crystal  symmetry  lab value  functional  calculated bandgap [eV]
orthorhombic GeS  Pnma  band gap = 1.77 eV (B16)  DD-r2SCANH with spin-orbit coupling  1.7